| Compound | Space group | System | Functional | Result |
|---|---|---|---|---|
| Nb4Ru5Ni | C2/m | (1 1 0)-oriented surface, 8.0 Å film | r²SCAN | average nearest-neighbor distance 2.510 Å; height difference between the highest and lowest nuclei in the film 6.864 Å; min. internuclear distance 2.374 Å |
| In2Al3P5 | C2 | (1 0 0)-oriented surface, 8.9 Å film | GGA-PBEsol | average nearest-neighbor distance 2.414 Å; height difference between the highest and lowest nuclei in the film 7.851 Å; min. internuclear distance 2.278 Å |
| KLiCrO4 | I-4 | (1 0 0)-oriented surface, 8.3 Å film | HSE | average nearest-neighbor distance 1.822 Å; height difference between the highest and lowest nuclei in the film 7.330 Å; min. internuclear distance 1.603 Å |
| Ni2Cu7 | P-31m | (10-10)-oriented surface, 7.5 Å film | r²SCAN | average nearest-neighbor distance 2.420 Å; height difference between the highest and lowest nuclei in the film 6.145 Å; min. internuclear distance 2.345 Å |
| KEuPdO3 | C2/m | (1 0 0)-oriented surface, 12.6 Å film | GGA-PBEsol | average nearest-neighbor distance 2.165 Å; height difference between the highest and lowest nuclei in the film 10.38 Å; min. internuclear distance 1.959 Å |
| ZrTiAg | I4mm | (1 1 0)-oriented surface, 8.7 Å film | r²SCAN | average nearest-neighbor distance 2.783 Å; height difference between the highest and lowest nuclei in the film 6.678 Å; min. internuclear distance 2.707 Å |
| BaAuSn | - | (100) surface slab, about 10 Å thick (on the ordered crystal's own axes), with Sb for the outermost Sn | GGA-PBEsol | average nearest-neighbor distance 3.010 Å; height difference Δz between the highest and lowest atoms 7.627 Å; first-neighbor distance from a substitutional site to the film's host atoms 2.834 Å |
| LaCo2SiP | I4mm | (1 0 0)-oriented surface, 7.9 Å film | GGA-PBEsol | average nearest-neighbor distance 2.321 Å; height difference between the highest and lowest nuclei in the film 6.131 Å; min. internuclear distance 2.121 Å |
| TaRu2In | Fm-3m | (110) surface, 6.7 Å film | r²SCAN | average nearest-neighbor distance 2.651 Å; height difference between the highest and lowest nuclei in the film 5.326 Å; min. internuclear distance 2.617 Å |
| Sb2SeTe2 | C2/m | 2D sheet, 2 layers | rev-vdW-DF2 | average nearest-neighbor distance 2.925 Å; height difference Δz between the highest and lowest atoms 17.67 Å; average interlayer distance d 10.07 Å |
| BaC2 | C2/c | (0 1 0)-oriented surface, 4.7 Å film | HSE | average nearest-neighbor distance 1.755 Å; height difference between the highest and lowest nuclei in the film 2.742 Å; min. internuclear distance 1.252 Å |
| Zr5S2 | C2/c | (0 0 1)-oriented surface, 12.7 Å film | r²SCAN | average nearest-neighbor distance 2.604 Å; height difference between the highest and lowest nuclei in the film 11.66 Å; min. internuclear distance 2.540 Å |
| Hf2VC3 | I4/mmm | (001) surface, 13.3 Å film | r²SCAN | average nearest-neighbor distance 2.123 Å; height difference between the highest and lowest nuclei in the film 10.96 Å; min. internuclear distance 2.069 Å |
| La2CoPtGe4 | Amm2 | (0 1 0)-oriented surface, 6.4 Å film | r²SCAN | average nearest-neighbor distance 2.556 Å; height difference between the highest and lowest nuclei in the film 4.769 Å; min. internuclear distance 2.284 Å |
| Sr3In4Al2 | C2/m | (010) surface, 7.3 Å film | r²SCAN | average nearest-neighbor distance 3.010 Å; height difference between the highest and lowest nuclei in the film 5.143 Å; min. internuclear distance 2.757 Å |
| Ti3Pt2PdZn2Al | Amm2 | (0 1 0)-oriented surface, 12.8 Å film | r²SCAN | average nearest-neighbor distance 2.613 Å; height difference between the highest and lowest nuclei in the film 11.08 Å; min. internuclear distance 2.523 Å |
| CaBiO2Cl | P2_1/m | (0 0 1)-oriented surface, 14.9 Å film | HSE | average nearest-neighbor distance 2.265 Å; height difference between the highest and lowest nuclei in the film 13.23 Å; min. internuclear distance 2.057 Å |
| BaGeAs | - | (11-20) surface slab, about 9 Å thick, with Sb for the outermost As | GGA-PBEsol | average nearest-neighbor distance 2.856 Å; height difference Δz between the highest and lowest atoms 6.848 Å; first-neighbor distance from a substitutional site to the film's host atoms 2.659 Å |
| LiCrSe2 | P-3m1 | (11-20)-oriented surface, 10.9 Å film | HSE | average nearest-neighbor distance 2.498 Å; height difference between the highest and lowest nuclei in the film 9.410 Å; min. internuclear distance 2.417 Å |
| MoCo3Al2 | P4/mmm | (1 1 0)-oriented surface, 5.8 Å film | GGA-PBEsol | average nearest-neighbor distance 2.427 Å; height difference between the highest and lowest nuclei in the film 4.176 Å; min. internuclear distance 2.380 Å |
| ZrNb4Mn5 | P4/mmm | (1 0 1)-oriented surface, 9.0 Å film | GGA-PBEsol | average nearest-neighbor distance 2.563 Å; height difference between the highest and lowest nuclei in the film 8.675 Å; min. internuclear distance 2.376 Å |
| Pb2SeTe | I41/amd | (100) surface, 12.6 Å film | HSE | average nearest-neighbor distance 2.950 Å; height difference between the highest and lowest nuclei in the film 9.924 Å; min. internuclear distance 2.855 Å |
| thortveitite-type Ca2As2O7 | - | (1 1 0)-oriented surface, 5.5 Å film | HSE | average nearest-neighbor distance 1.780 Å; height difference between the highest and lowest nuclei in the film 4.279 Å; min. internuclear distance 1.654 Å |
| WMo3Se4Te4 | Cm | 2D sheet, 1 layer | HSE06+D3 | average nearest-neighbor distance 2.578 Å; height difference Δz between the highest and lowest atoms 3.464 Å; unit-cell edge length a 3.379 Å; lattice constant b 11.71 Å |
| Mg3BN3 | P4/mmm | (1 1 0)-oriented surface, 10.9 Å film | HSE | average nearest-neighbor distance 1.742 Å; height difference between the highest and lowest nuclei in the film 8.845 Å; min. internuclear distance 1.337 Å |
| BaCu2Si | Pmmn | (100) surface, 8.3 Å film | r²SCAN | average nearest-neighbor distance 2.580 Å; height difference between the highest and lowest nuclei in the film 7.353 Å; min. internuclear distance 2.357 Å |
| Ga4AlP3Sb2 | Cm | (010) surface, 4.0 Å film | HSE | average nearest-neighbor distance 2.361 Å; height difference between the highest and lowest nuclei in the film 3.121 Å; min. internuclear distance 2.288 Å |
| LaNiGe2 | Cmcm | (0 0 1)-oriented surface, 8.4 Å film | r²SCAN | average nearest-neighbor distance 2.564 Å; height difference between the highest and lowest nuclei in the film 6.524 Å; min. internuclear distance 2.318 Å |
| Pb4CdS5 | I4 | (1 1 0)-oriented surface, 6.5 Å film | HSE | average nearest-neighbor distance 2.613 Å; height difference between the highest and lowest nuclei in the film 4.743 Å; min. internuclear distance 2.469 Å |
| In3Ga2As5 | C2 | (1 0 0)-oriented surface, 9.4 Å film | r²SCAN | average nearest-neighbor distance 2.545 Å; height difference between the highest and lowest nuclei in the film 8.436 Å; min. internuclear distance 2.483 Å |
| Pb3S2Se | Immm | (0 1 0)-oriented surface, 12.0 Å film | HSE | average nearest-neighbor distance 2.743 Å; height difference between the highest and lowest nuclei in the film 9.285 Å; min. internuclear distance 2.694 Å |
| CrRh3 | P-6m2 | (11-20)-oriented surface, 4.0 Å film | r²SCAN | average nearest-neighbor distance 2.381 Å; height difference between the highest and lowest nuclei in the film 2.539 Å; min. internuclear distance 2.217 Å |